{"formula": "S₅Se₂Sn₄Te", "sg": "Cm", "case": "neutral selenium on the sulfur site (SeS) (site 3 of 4), 24-atom cell, μi = μi(pure element)", "xc": "PBEsol", "energy of formation [eV]": 0.20}
{"formula": "Al₂Cu(100) surface", "sg": "C2/m", "case": "11.9 Å slab", "xc": "LDA", "electronic density of states near the Fermi level (within about 0.2 eV) [states/eV per atom]": 0.317}
{"formula": "CsNbO₆W", "sg": "Imma", "xc": "PET-MAD-S 1.6+D3(BJ) (machine-learned potential)", "atomic volume [Å³ per atom]": 15.5}
{"formula": "MoSSe₂TeW", "case": "ultrathin sheet", "xc": "r2SCAN", "remark": "doubtful", "electron affinity χ [eV]": 4.16}
{"formula": "Mo₃Nb₂(110) surface", "sg": "I4/mmm", "case": "9.0 Å slab", "xc": "rev-vdW-DF2", "work function φ [eV]": 4.65}
{"formula": "Mo₂Ta₂W(100) surface", "sg": "C2/m", "case": "13.1 Å slab", "xc": "PET-MAD-S 1.6 (machine-learned potential)", "surface energy [J/m2]": 3.01}
{"formula": "Br₂K₂ORb₂", "sg": "Imm2", "xc": "PBE", "polycrystalline shear modulus in the Voigt-Reuss-Hill approximation [GPa]": 7.31, "Hill Young's modulus EH [GPa]": 18.72, "ν (Hill average)": 0.280}
{"formula": "L12 cerium trialuminide(111) surface", "case": "14.9 Å slab", "xc": "r2SCAN", "work function φ [eV]": 3.42}
{"formula": "Cd₃SnTe₄", "sg": "P4/mmm", "case": "indium substituting for tin (InSn), site fraction 1/4", "xc": "r2SCAN", "remark": "doubtful: the cell's symmetry or starting geometry may have kept it from a lower structure", "doped-site bond distance d_avg, averaged over the 6 nearest neighbours [Å]": 3.048}
{"formula": "tetragonal perovskite strontium hafnate", "xc": "LDA", "electron band mass [mₑ]": 0.62}
{"formula": "Sc2PtZn", "case": "(110) film, about 9 Å thick", "xc": "PBE", "work function φ [eV]": 3.12}
{"formula": "pyrite iridium dioxide", "case": "niobium substituting for iridium (NbIr), site fraction 1/8", "xc": "PBEsol", "lattice parameter a [Å]": 4.898, "doped-site bond distance d_avg, averaged over the 6 nearest neighbours [Å]": 2.023, "per-atom volume change ΔV/V0 [%]": 1.294}
{"formula": "Zr5CN4", "sg": "I4/mmm", "xc": "PBE", "lattice parameter a [Å]": 3.265, "lattice constant c [Å]": 23.12, "crystal density [g cm⁻³]": 7.061, "mean nearest-neighbour (NN) spacing [Å]": 2.302, "shortest interatomic contact [Å]": 2.296}
{"formula": "elemental silver", "case": "(111)-cut slab, ~10 Å thick, outermost Ag replaced by Al", "xc": "r2SCAN", "computed energy band gap [eV]": 0.00}
{"formula": "1T-SSeSn", "case": "ultrathin sheet, 3L", "xc": "PBEsol+D3(BJ)", "computed minimum direct band gap [eV]": 1.043}
{"formula": "MnNiP(010) surface", "sg": "Pnma", "case": "6.9 Å slab", "xc": "LDA", "mean nearest-neighbour (NN) spacing [Å]": 2.203, "geometric slab thickness excluding atomic radii [Å]": 5.310, "shortest interatomic contact [Å]": 2.162}
{"formula": "dinickel boride", "sg": "I4/mcm", "case": "platinum substituting for nickel (PtNi), site fraction 1/16", "xc": "r2SCAN", "lattice parameter a [Å]": 4.973, "lattice constant c [Å]": 4.268, "doped-site bond distance d_avg, averaged over the 15 nearest neighbours [Å]": 2.520, "per-atom volume change ΔV/V0 [%]": 3.106}
{"formula": "AlCoRh(112̄0) surface", "sg": "P3m1", "case": "5.4 Å slab", "xc": "SevenNet-0 (machine-learned potential)", "surface energy [J/m2]": 1.61}
{"formula": "silver aluminium selenide", "sg": "I2₁2₁2₁", "case": "cadmium substituting for silver (CdAg), -1.5% (100) epitaxial strain, dopant fraction 1/8", "xc": "PBE", "lattice parameter a [Å]": 5.938, "b lattice parameter [Å]": 6.225, "lattice constant c [Å]": 10.96, "doped-site bond distance d_avg, averaged over the 4 nearest neighbours [Å]": 2.737, "per-atom volume change ΔV/V0 [%]": 1.333}
{"formula": "rock-salt NaCl(110) surface", "case": "7.9 Å slab", "xc": "revPBE", "remark": "doubtful: it includes the strain energy of another functional's geometry", "surface energy [J/m2]": 0.23, "lab value": "NaCl (Fm-3m): surface energy 0.3 J/m² (single crystal)"}
{"formula": "B₁₆CrMo₂W", "sg": "P1̄", "xc": "PBEsol", "average bond length from W to its 12 closest atoms [Å]": 2.255}
{"formula": "CLaLi₃Se", "sg": "Cm", "case": "arsenic substituting for selenium (AsSe), site fraction 1/4", "xc": "PET-OMat-S (machine-learned potential)", "substitutional energy [eV]": 1.65}
{"formula": "PtNiGeSi", "sg": "P21/m", "case": "(010) surface, 3.5 Å film", "xc": "PBEsol", "work function φ [eV]": 4.52}
{"formula": "AlGa₃N₄", "sg": "Pm", "case": "carbon substituting for nitrogen (CN) (site 1 of 4), dopant: C, 25%", "xc": "PBE", "lattice parameter a [Å]": 5.320, "b lattice parameter [Å]": 3.153, "lattice constant c [Å]": 5.667, "doped-site bond distance d_avg, averaged over the 4 nearest neighbours [Å]": 2.017, "per-atom volume change ΔV/V0 [%]": 3.534}
{"formula": "rock-salt sodium bromide(110) surface", "sg": "Fm3̄m", "case": "4.2 Å slab", "xc": "PBEsol", "computed minimum direct band gap [eV]": 3.951, "lab value": "bulk NaBr (NaCl structure, Fm-3m): band gap 7.5 eV (approximate value)"}
{"formula": "AlB₃N₂P₂", "sg": "Cm", "xc": "LDA", "computed energy band gap [eV]": 0.85}
{"formula": "Al₆As₅Sb", "sg": "P3m1", "xc": "PBE", "formation energy [eV per atom]": -0.42}
{"formula": "Cu₂GaInO₄", "sg": "Pnnm", "xc": "SevenNet-l3i5+D3(BJ) (machine-learned potential)", "formation energy [eV per atom]": -1.22}
{"formula": "GePt₂Si", "case": "(001)-cut slab, approximately 11 Å thick, indexed in the unit cell of the ordered structure", "xc": "vdW-DF-C09", "work function φ [eV]": 4.69}
{"formula": "SSe₂Sn₂Te", "sg": "Pm", "xc": "PBEsol+D3(BJ)", "electronic density of states near the Fermi level (within about 0.2 eV) [states/eV per atom]": 0.099}
{"formula": "wurtzite gallium(III) arsenide(112̄0) surface", "sg": "P6₃mc", "case": "8.0 Å slab", "xc": "LDA", "IP [eV]": 5.39, "lab value": "GaAs (F-43m): ionisation energy 5.4 eV (clean surface prepared in UHV, approximate)"}
{"formula": "KBBF (BBe₂F₂KO₃)", "case": "neutral vacancy on the potassium sublattice (VK), 36-atom cell, μi = μi(pure element)", "xc": "r2SCAN", "remark": "doubtful: it includes the strain energy of another functional's geometry", "energy of formation [eV]": 6.99}